{"formula": "ScAu5Zn4", "sg": "P4/mmm", "xc": "r²SCAN", "ρ × λ (worst axis) [×10⁻¹⁶ Ω m²]": 17.0}
{"formula": "IrPtGa2", "sg": "P4/mmm", "xc": "r²SCAN", "ρ × λ (worst axis) [×10⁻¹⁶ Ω m²]": 16.0}
{"formula": "BaNiSb2", "sg": "Fmm2, #42", "xc": "r2SCAN+rVV10", "ρ × λ (worst axis) [×10⁻¹⁶ Ω m²]": 130}
{"formula": "SrAuAl", "sg": "P-6m2, #187", "xc": "r²SCAN", "ρ × λ (worst axis) [×10⁻¹⁶ Ω m²]": 12.8}
{"formula": "Mg2TiNbN4", "sg": "P2/m, #10", "xc": "r²SCAN", "ρ × λ (worst axis) [×10⁻¹⁶ Ω m²]": 28.8}
{"formula": "TaRhGa", "sg": "P-6m2, #187", "xc": "r²SCAN", "ρ × λ (worst axis) [×10⁻¹⁶ Ω m²]": 15.6}
{"formula": "SrIr2In2", "sg": "P2_1/m, #11", "xc": "r²SCAN", "ρ × λ (worst axis) [×10⁻¹⁶ Ω m²]": 45.5}
{"formula": "Zr4AlGe", "sg": "P4/mcc", "xc": "r²SCAN", "ρ × λ (worst axis) [×10⁻¹⁶ Ω m²]": 18.1}
{"formula": "Ca4RhPd3", "sg": "P4/mmm, #123", "xc": "r²SCAN", "ρ × λ (worst axis) [×10⁻¹⁶ Ω m²]": 19.0}
{"formula": "Pd2Au3Bi4", "sg": "C2/m", "xc": "r²SCAN", "ρ × λ (worst axis) [×10⁻¹⁶ Ω m²]": 25.2}
{"formula": "Pd4CuAu3", "sg": "I4/mmm, #139", "xc": "r²SCAN", "ρ × λ (worst axis) [×10⁻¹⁶ Ω m²]": 12.1}
{"formula": "FeRh3Ga2", "sg": "P4/mmm, #123", "xc": "r²SCAN", "ρ × λ (worst axis) [×10⁻¹⁶ Ω m²]": 30.3, "charge-current spin polarization Pj [%]": 61}